Simulation summary

The (100) surface of InAl2PAs2 (space group I-4m2) (4.1 Å film) was studied in DFT-LDA, where its electron affinity equals 3.97 eV.
Within DFT (PBE), the (010) surface of SnGeO4 (space group P21/c) (7.0 Å film) is found to have an electron affinity of 6.35 eV.